First-principles data

1. InAl5N5Sb (P3m1), -2% biaxial strain in the (0001) plane: MACE-MPA-0 (machine-learned potential) strain energy per atom 8.905 meV/atom, average in-plane stress (σ_xx + σ_yy)/2 (tensile > 0) -5.717 GPa
2. Fe2CoNi (P-6m2), +2% biaxial strain in the (11-20) plane: MEAM (force field) strain energy per atom 8.684 meV/atom, average in-plane stress (σ_xx + σ_yy)/2 (tensile > 0) 6.031 GPa
3. zinc germanium nitride (R3m), -1.6% biaxial strain in the (0001) plane: DFT (LDA) strain energy per atom 7.322 meV/atom, average in-plane stress (σ_xx + σ_yy)/2 (tensile > 0) -6.497 GPa
4. GaP (R-3m), -2.4% biaxial strain in the (10-10) plane: CHGNet 0.3.0 (machine-learned potential) strain energy per atom 5.819 meV/atom, average in-plane stress (σ_xx + σ_yy)/2 (tensile > 0) -1.743 GPa
5. Cu3TaSe2S2 (Cmm2), +2% biaxial strain in the (001) plane: DFT (LDA) strain energy per atom 5.469 meV/atom, average in-plane stress (σ_xx + σ_yy)/2 (tensile > 0) 2.197 GPa
6. Li2LuCl5 (I4/m), -2.25% uniaxial strain along [110], other dimensions held: MACE-MPA-0+D3(BJ) (machine-learned potential) strain energy per atom 1.345 meV/atom, tension-positive uniaxial stress -0.822 GPa
7. MgZnSn2O6 (R3), +2.4% biaxial strain in the (0001) plane: DFT-PBEsol strain energy per atom 13.00 meV/atom, average in-plane stress (σ_xx + σ_yy)/2 (tensile > 0) 7.816 GPa
8. gallium(II) sulfide, freestanding sheet, +1.5% uniaxial strain in its plane, at right angles to a shortest lattice vector, other dimensions held: PET-OMAD-S+D3(BJ) (machine-learned potential) strain energy per atom 1.575 meV/atom, uniaxial stress (tension positive) 1.250 N/m